Calculated properties

Calculations on the rock-salt ThC (001) surface (13.2 Å film) with rMS-RPBEl yield a vacuum work function of 2.6 eV.

Calculations on the (11-20) surface of MgZn2O3 (P-3m1) (4.5 Å film) with OFR2 (remark: doubtful) yield a vacuum work function of 4.5 eV.

Calculations on the (001) surface of Sc2CrC2 (C2/m) (22.0 Å film) with LDA yield a vacuum work function of 3.4 eV.

With LDA, we obtain for the MoAl (001) surface (Fd-3m, cubic) (9.3 Å film) a vacuum work function of 4.2 eV.

With mBEEF, we obtain for the Ta2W (001) surface (Cmcm, orthorhombic) (9.2 Å film) a vacuum work function of 4.9 eV.

With HSE, we obtain for the MgPt2Al (100) surface (I4/mmm, tetragonal) (10.2 Å film) a vacuum work function of 4.5 eV.

With r²SCAN, we obtain for the Ta3W2Mo2 (010) surface (P-1, triclinic) (11.9 Å film) (remark: doubtful: a label or description may not fit the structure that was computed) a vacuum work function of 4.4 eV.

With HSE06+D3(BJ), we obtain for a free-standing 2D crystal of AuF2 (Cmce, orthorhombic) (2 layers) (remark: doubtful) a vacuum work function of 6.3 eV.

With HSE, we obtain for the Nb4W2Mo3 (11-20) surface (P-3m1, trigonal) (6.8 Å film) a vacuum work function of 4.7 eV.

Calculations on a (11-20) film of Co2Ni7 (about 8 Å thick ({211} on the underlying cubic axes), with Fe for the outermost Ni) with GGA-PBEsol yield a vacuum work function of 4.4 eV.

With SG4, we obtain for the Sc4Te4Se (110) surface (C2/m, monoclinic) (7.5 Å film) a vacuum work function of 3.7 eV.

With GGA-PBEsol, we obtain for a (0001) film of VCo3 (about 14 Å thick, with Ru for the outermost Co) a vacuum work function of 5.3 eV.

Calculations on the (100) surface of Au3Sn4 (C2/m) (3.8 Å film) with vdW-DF3-opt2 yield a vacuum work function of 4.6 eV.

Calculations on a (0001) thin film of IrZn2Ge (about 8 Å thick (on the ordered crystal's own axes), with Hg for the outermost Zn) with r²SCAN yield a vacuum work function of 5.2 eV.

With HSE, we obtain for a (100) thin film of Y5P4S (about 9 Å thick ({310} on the underlying cubic axes), with Sc for the outermost Y) a vacuum work function of 3.6 eV.

With LDA, we obtain for a (0001) film of TaRu3 (about 9 Å thick) a vacuum work function of 4.9 eV.

Calculations on the Ag5Cu2 (100) surface (C2/m, monoclinic) (9.5 Å film) with r²SCAN yield a vacuum work function of 4.3 eV.

Calculations on the AuAsTe (001) surface (P2_1/c, monoclinic) (12.9 Å film) with GGA-PBEsol yield a vacuum work function of 5.0 eV.

Calculations on the RhPd5 (101) surface (P4/mmm, tetragonal) (10.6 Å film) with OFR2 yield a vacuum work function of 4.8 eV.

Calculations on the Hf4C3 (10-11) surface (R-3m, rhombohedral) (8.5 Å film) with N12 yield a vacuum work function of 4.0 eV.

Calculations on the HfZr2CN2 (110) surface (I4/mmm, tetragonal) (9.1 Å film) with GGA-PBEsol yield a vacuum work function of 2.6 eV.

Calculations on a (110) thin film of PdAl (about 10 Å thick) with rMS-RPBEl yield a vacuum work function of 4.5 eV.

With SOGGA, we obtain for a free-standing 2D crystal of HfSnS2Te2 (P2/m, monoclinic) (2 layers) (remark: doubtful) a vacuum work function of 5.3 eV.

Calculations on the LaPdIn2 (001) surface (Cmcm, orthorhombic) (14.9 Å film) with r2SCAN+D3(BJ)+SOC yield a vacuum work function of 3.9 eV.

With r²SCAN, we obtain for a free-standing 2D crystal of MgZnBi (remark: doubtful) a vacuum work function of 4.0 eV.

With r²SCAN, we obtain for the Ni7GaP2 (100) surface (I4/mmm, tetragonal) (7.2 Å film) a vacuum work function of 4.7 eV.

With r2SCAN+D4, we obtain for the ThAsS (101) surface (P4/nmm, tetragonal) (14.3 Å film) a vacuum work function of 3.9 eV.

With BEEF-vdW, we obtain for the Mg3AuZn2 (110) surface (P4/mmm, tetragonal) (4.7 Å film) a vacuum work function of 4.1 eV.

With HSE, we obtain for the LaAg2Sn (11-20) surface (P6_3/mmc, hexagonal) (11.9 Å film) a vacuum work function of 3.7 eV.

Calculations on the ordered Ta0.5Nb0.5C (101) surface (I4_1/amd, tetragonal) (8.0 Å film) with HSE yield a vacuum work function of 3.5 eV.

Calculations on the (001) surface of Nb2O2F3 (C2/c) (8.1 Å film) with HSE yield a vacuum work function of 3.6 eV.

With r²SCAN, we obtain for a neutral N vacancy in a sheet of CuC3NH4I (40-atom cell) a vacuum work function of 4.6 eV.